DFT results

DFT (r2SCAN) predicts that Co₈ZnCdSi₆ [R3] (remark: doubtful: it includes the strain energy of another functional's geometry) has a formation energy of -0.24 eV per atom.
DFT-PBEsol gives IrRhCo₂ [I4̄m2] a formation energy of 0.04 eV per atom.
DFT (r2SCAN) gives RbAgAu2Se2 [C2/m] a formation energy of -0.52 eV per atom.
DFT-PBEsol gives Sc₂Pt₅Ge [Pbam] a formation energy of -0.96 eV per atom.